First-principles data

At the r2SCAN+rVV10 with HSE06 band edges level, Fm-3m TmN(100) on I-42m Cu2HgSiTe4(110) (remark: 4f levels left out) shows a valence band discontinuity ΔE_v (positive if higher in TmN) of -0.76 eV and a conduction band discontinuity ΔE_c (positive if higher in TmN) of -0.52 eV.